Calculated properties

tetragonal (P42/nmc) ZrO2 with Sc on 12.5% of the cation sites and Mo on 6.25% of the cation sites, stress-free, one quasi-random Zr26Sc4Mo2O64 cell by HSE06 on r²SCAN+rVV10 geometries (remark: not checked against measurements) => computed band gap (counting any defect levels) 3.6 eV
AbbA BaaB-stacked GaSe-type Ga2SeTe bilayer, upper layer Se-Ga-Ga-Te and lower layer Te-Ga-Ga-Se from the bottom, stacking listed bottom to top, anions in uppercase by HSE06 on r²SCAN+rVV10 geometries (remark: not checked against measurements) => computed band gap 1.9 eV
polar orthorhombic ZrO2 (space group 29) with a cation-site Sn fraction of 6.25%, on a (111) polar-phase template at -2% epitaxial strain, in its own energetically favored orientation, one Zr30Sn2O64 quasirandom configuration by HSE06 on r²SCAN+rVV10 geometries (remark: not checked against measurements) => computed band gap (counting any defect levels) 5.4 eV
polar orthorhombic (Pca21) ZrO2 with Tb on 12.5% of the cation sites and compensating vacancies on 3.12% of the O sites, σ = 0, single SQS configuration, Zr28Tb4O62 by r2SCAN (remark: not checked against measurements; a more distorted form of the stress-free polar phase is lower; 4f levels left out) => computed band gap (counting any defect levels) 4.0 eV